Computed values

r2SCAN+rVV10 predicts that Cu2ZnSnTe2Se2 in C2 has a formation energy from the elements of -0.34 eV atom⁻¹. DFT-r2SCAN predicts that In2Nb3S6 in R32 has a formation energy from the elements of -1.11 eV atom⁻¹. DFT-r2SCAN predicts that CaAu2Cd5 in Immm has a formation energy from the elements of -0.34 eV atom⁻¹. DFT-r2SCAN gives Ti10CoAs5 in I422 a formation energy from the elements of -0.88 eV atom⁻¹. r2SCAN+rVV10 predicts that LaPd2Ga3 in P6/mmm has a formation energy from the elements of -0.81 eV atom⁻¹. DFT-HSE06 gives SrLaZnRuO6 in Pc a formation energy from the elements of -2.21 eV atom⁻¹. DFT-r2SCAN gives CaNiGe in P4/nmm a formation energy from the elements of -0.57 eV atom⁻¹. DFT-r2SCAN gives TbPtGe2 in Immm a formation energy from the elements of -0.96 eV atom⁻¹. DFT-r2SCAN predicts that Mn2Fe3Al4 in P-3m1 has a formation energy from the elements of -0.23 eV atom⁻¹. DFT-r2SCAN gives Tl2WCl6 in I4/mmm a formation energy from the elements of -1.17 eV atom⁻¹. DFT-r2SCAN predicts that Mg6RuO8 in Fm-3m has a formation energy from the elements of -2.58 eV atom⁻¹. DFT-r2SCAN gives MgZn3O4 in Cm a formation energy from the elements of -1.95 eV atom⁻¹. r2SCAN+rVV10 gives Mg4TeSe3 in P-43m a formation energy from the elements of -1.33 eV atom⁻¹. r2SCAN+rVV10 predicts that monoclinic vanadium ditelluride in C2/m has a formation energy from the elements of -0.45 eV atom⁻¹. r2SCAN+rVV10 gives TlPbSe2 in C2/m a formation energy from the elements of -0.45 eV atom⁻¹. SCAN gives hexagonal La2O3 in P-3m1 a formation energy from the elements of -3.73 eV atom⁻¹. As measured, it has a formation enthalpy of -3.72 eV/atom (A-type hexagonal, 298 K). r2SCAN+D4 gives LiBiGe3Te5 in R3m a formation energy from the elements of -0.25 eV atom⁻¹. DFT-r2SCAN predicts that Hf3TlC2 in P6_3/mmc has a formation energy from the elements of -0.88 eV atom⁻¹. DFT-r2SCAN gives Dy3Fe2Si3 in Cmcm a formation energy from the elements of -0.65 eV atom⁻¹. DFT-r2SCAN predicts that KCuTe in P6_3/mmc has a formation energy from the elements of -0.71 eV atom⁻¹. DFT-r2SCAN predicts that Bi2Cu4O5 in Pnna has a formation energy from the elements of -0.81 eV atom⁻¹. DFT-r2SCAN predicts that Lu3Y in P6_3/mmc has a formation energy from the elements of 0.01 eV atom⁻¹. DFT-r2SCAN predicts that Na4OCl2 in I4/mmm has a formation energy from the elements of -1.76 eV atom⁻¹. DFT-r2SCAN predicts that Mn2GaGe in I4mm has a formation energy from the elements of -0.11 eV atom⁻¹. DFT-r2SCAN predicts that TiNb3Al2C2 in P3m1 has a formation energy from the elements of -0.66 eV atom⁻¹. DFT-r2SCAN predicts that Mg7Sn in P-6m2 has a formation energy from the elements of -0.04 eV atom⁻¹. DFT-r2SCAN predicts that TbFeAl4 in Cmcm (NSP calculation) has a formation energy from the elements of -0.31 eV atom⁻¹. r2SCAN+rVV10 predicts that CdPtTeO6 in P-31c has a formation energy from the elements of -1.10 eV atom⁻¹. r2SCAN+rVV10 gives ScSbS3 in Pnma a formation energy from the elements of -1.27 eV atom⁻¹. r2SCAN+rVV10 predicts that lead(IV) sulfide in P-3m1 has a formation energy from the elements of -0.09 eV atom⁻¹. DFT-r2SCAN gives half-Heusler PrPtBi a formation energy from the elements of -1.14 eV atom⁻¹. r2SCAN+rVV10 predicts that CuSbS in Pnma has a formation energy from the elements of -0.20 eV atom⁻¹.